DFT results

| formula | system | method | remark | log10 of net reaction events per site per second at 250 °C, disregarding competing reactions | log10 of net reaction events per site per second at 400 °C, disregarding competing reactions | log10 of net reaction events per site per second at 550 °C, disregarding competing reactions |
|---|---|---|---|---|---|---|
| amorphous SiO$_2$ with 4.1 OH/nm² | reaction O-H* + MoO2Cl2 → O-MoO2Cl* + HCl at a full inhibitor layer of butyltrihydroxysilane (bound by Si(nBu)(OH)3 + H* → SiC4H11O2* + H2O; 2.8 per nm²), supercell area 1.45 nm², p$_{gas}$ = 10 Pa | transition-state theory on ωB97M-V//r2SCAN+rVV10 | not checked against measurements; an unconfirmed saddle; one patch of a glass that a learned potential made; the separated products may be too high; the slab has a lower form; with estimated vibrations | -3.5 | -2.9 | -2.5 |